Computed values

InNaSe2 (R3m) by DFT-LDA → energy of formation -0.79 eV/atom
Ti3WC4 (Amm2) by r2SCAN meta-GGA → energy of formation -0.24 eV/atom